CuSc<sub>5</sub>Se<sub>8</sub> in F-43m, No. 216 was studied in r²SCAN, where its enthalpy of formation equals -1.7 eV per atom.